Simulation summary

an isolated pair of neutral C and Ti atoms, lowest electronic state found, spin-unrestricted | scalar-relativistic r²SCAN (remark: spin-contaminated, so the true ground state's may differ) | net number of unpaired electrons at 0.125 Å: 0.00 | net number of unpaired electrons at 0.15 Å: 0.00 | net number of unpaired electrons at 0.2 Å: 0.00 | net number of unpaired electrons at 0.25 Å: 0.00 | net number of unpaired electrons at 0.3 Å: 0.00 | net number of unpaired electrons at 0.35 Å: 0.00
IrSi(011) (axes b < a < c), Si-terminated, with an atomic O adlayer, 1.57 nm² surface supercell | rev-vdW-DF2 (remark: not checked against measurements; the surface itself rearranges; lies above a mixture of thinner and denser layers in rev-vdW-DF2) | integral formation energy per adsorbate at 5.1 nm⁻², referred to gaseous O₂: -2.45 eV
protonolysis reaction WF₆(g) + N₂H₄(g) → W(NH₂NH)F₅(g) + HF(g) | transition-state theory with Eckart tunneling on PBE0-D3(BJ)//ωB97X-D3(BJ) (remark: the same calculation in ωB97M-V missed its lab check on rates) | log₁₀ of the rate coefficient in cm³ molecule⁻¹ s⁻¹ at 100 °C in the high-pressure limit: -23.8 | log₁₀ of the rate coefficient in cm³ molecule⁻¹ s⁻¹ at 200 °C in the high-pressure limit: -21.7 | log₁₀ of the rate coefficient in cm³ molecule⁻¹ s⁻¹ at 300 °C in the high-pressure limit: -20.3 | log₁₀ of the rate coefficient in cm³ molecule⁻¹ s⁻¹ at 400 °C in the high-pressure limit: -19.3
delta-Pd₂Al₃ (space group P-3m1), r2SCAN-optimized geometry | PBEsol + Boltzmann transport with a constant mean free path (remark: not checked against measurements) | orbital MR (B ⊥ I, Bλ = 100 T nm, three-axis average): 0.92 % | orbital MR (B ⊥ I, Bλ = 1000 T nm, three-axis average): 28 % | orbital contribution to the longitudinal magnetoresistance at Bλ = 100 T nm, averaged over x, y and z: 0.40 % | orbital contribution to the longitudinal magnetoresistance at Bλ = 1000 T nm, averaged over x, y and z: 7.9 %